Calculated properties

When sulfur substituted for silicon at the (101) twin boundary in MnP-structured NiSi (GB solute coverage = 0.99 atoms nm⁻²) is calculated with PBEsol (remark: not checked against measurements; a lower structure may exist), the segregation energy from the same sort of site in bulk NiSi (negative if bound) at the most stable site is -0.30 eV.